First-principles data

antipolar orthorhombic (Pbca) Hf0.5Zr0.5O2 with Ca on 6.25% of the cation sites and Ta on 12.5% of the cation sites (stress-free, one quasi-random Hf13Zr13Ta4Ca2O64 cell) was studied in LDA (remark: not checked against measurements), where its pseudocubic lattice parameter, shortest axis equals 4.963 Å, its intermediate axis length of the pseudocubic unit cell equals 5.017 Å and its largest pseudocubic lattice parameter equals 5.193 Å.

Si2Cl6 on θ-TaN(0001) capped by one full layer of NH standing in for the next N layer (molecular adsorption, coverage 1.12 nm⁻²) was studied in r²SCAN+rVV10 (remark: an idealized termination), where its closest-contact distance between adsorbate Cl and surface H atoms not bonded to each other equals 2.71 Å, its largest Δr(Si–Si) upon adsorption equals 0.028 Å and its maximum change in Si–Cl bond length upon adsorption equals 0.003 Å.

Within LAK on r²SCAN geometries, an H atom (of a hydroxyl; nearest O at 1.038 and 1.48 Å; its O has Ga at 1.90 Å (which has 4 O), In at 2.22 Å (6 O), In at 2.47 Å (6 O)) at interstitial H (charge -1; as a hydroxyl; nearest metals Ga at 2.3 Å, Ga at 2.4 Å, In at 2.8 Å, In at 2.8 Å and Zn at 2.9 Å) in amorphous indium gallium zinc oxide with an atomic ratio of In:Ga:Zn = 1:1:2 (remark: such values missed their lab check, which had only other elements; a learned potential made the glass; it may ionize in a larger cell; metals trap two of the electrons, and in HSE06 such forms are almost never as stable as charge +1; includes a lasting rearrangement of the glass) is found to have an electric quadrupole coupling constant C_Q of the ²H nucleus of 0.113 MHz and an EFG asymmetry parameter η of 0.25.

Within optB86b-vdW on r²SCAN geometries, interstitial Sn in Ti3SiC2 in P63/mmc (remark: not checked against measurements; it pushes an atom of Si off its site) is found to have a dissolution energy of Sn, referenced to bulk Sn of 1.70 eV.